First-principles data

[r2SCAN meta-GGA] (001)-oriented Sn₂AuSr surface (space group Cmcm), film 9.3 angstroms in thickness: density of states within about 0.2 eV of the Fermi energy = 0.432 states/eV per atom
[r2SCAN meta-GGA] Ir₉HfSc₂ (space group P4/mmm), v_Sc× defect, 24-atom simulation cell, with respect to the elemental phases: formation energy E_f = 5.0 eV
[r2SCAN meta-GGA] AlIn₃N₃As (space group P3m1), v_N× defect (site 3 of 3), 32-atom simulation cell, with respect to the elemental phases: formation energy E_f = 2.4 eV
[HSE03] WZr₂Si₂ (space group P4/mbm): mean atomic volume = 17 Å3/atom
[DFT (PBEsol)] SnAgNb₄C₂ (space group P6̄m2), Snᵢ× defect, 32-atom simulation cell, with respect to the elemental phases: formation energy E_f = 0.0 eV
[HSE06+D3] LuH₂Br (space group R3̄m), two-dimensional (2D) nanosheet, 2 monolayers: ionization potential = 5.2 eV
[r2SCAN meta-GGA] (010)-oriented Ga₃InN₂As₂ surface (space group Cm), film 7.2 angstroms in thickness: computed lowest direct band-gap energy E_dir = 0.656 eV
[r2SCAN meta-GGA] Cu₃Au₂Pt (space group C2/m), Pt_Au× defect (site 2 of 3), 36-atom simulation cell, with respect to the elemental phases: formation energy E_f = -0.3 eV
[r²SCAN-L] SrB₄O₇ (space group Pmn2₁), Ge_B defect (site 2 of 2), 1 out of 16: total spin moment per cell = 1 Bohr magnetons, maximum site-projected spin moment = 0.322 Bohr magnetons
[DFT (PBEsol)] PdTi₂N (space group R3̄m), v_N× defect, 28-site supercell (remark: doubtful: the average over energy may be far from the value at the Fermi level itself, and can even change the other way): density of states within about 0.4 eV of the Fermi energy = 0.760 states/eV per atom
[MVS] CdClI (space group P2₁/m), two-dimensional (2D) nanosheet, 2 monolayers: ionization potential = 7.0 eV
[TM] CuSc₄Mg₃ (space group P4/mmm), Cd_Mg defect (13-fold site), 1 out of 12: density of states within about 0.4 eV of the Fermi energy = 1.003 states/eV per atom